Calculated properties

Nb₂HfB₄ [Immm, #71]
functional: r²SCAN
near-Fermi-level density of states (DOS, window half-width ≈ 0.4 eV): 0.168 states/eV per atom

TaTiGe [P31m, #157], Nb dopant on a Ti site, 1/9 substitution
functional: r2SCAN+SOC
near-Fermi-level density of states (DOS, window half-width ≈ 0.4 eV): 0.754 states/eV per atom

Au₅YMg₄ [P4/mmm, #123], Zn dopant on an Au site (site 1 of 3), 1/20 substitution
functional: SOGGA11
near-Fermi-level density of states (DOS, window half-width ≈ 0.4 eV): 0.366 states/eV per atom

LaCoIr [Imma], Pt substituting for Co, 25% Pt
functional: optB88-vdW
near-Fermi-level density of states (DOS, window half-width ≈ 0.4 eV): 0.955 states/eV per atom

Rh₃Sc₂Y [P4/mmm, #123], Au dopant on a Rh site (13-fold site), 1/12 substitution
functional: rMS-RPBEl
near-Fermi-level density of states (DOS, window half-width ≈ 0.4 eV): 0.468 states/eV per atom

V3WMn4 [Pmmm], Ni substituting for Mn (next to 6 Mn, 6 V and 2 W), 1 in 16
functional: r²SCAN
near-Fermi-level density of states (DOS, window half-width ≈ 0.4 eV): 0.599 states/eV per atom

Ag₄LaMg₂Ca [R3̄m, #166], neutral antisite Ag on the Ca sublattice, 32-atom simulation cell
functional: HISS
near-Fermi-level density of states (DOS, window half-width ≈ 0.4 eV): 0.444 states/eV per atom

Nb₁₂TaSb₃ [Pmmm, #47], neutral Nb vacancy defect (site 1 of 5), 32-atom simulation cell
functional: r2SCAN+SOC
near-Fermi-level density of states (DOS, window half-width ≈ 0.4 eV): 0.796 states/eV per atom